Within rev-vdW-DF2, SOCl2 adsorbed on a bare TiN(100) slab (coverage 0.86 per nm², intact) (remark: partly dissociated, with a bond stretched by over 18%; at best metastable, as a reacted form is lower in r2SCAN+rVV10) is found to have a length of the shortest adsorbate-to-surface O-Ti bond of 1.97 Å.